First-principles data

Crystal & Symmetry & System & Theory & Calculated lowest direct band-gap energy E_dir [eV] \\
\hline
GaIn2P3 & P3m1 & (11-20) slab, slab thickness = 10.1 Å & optB88-vdW & 1.411 \\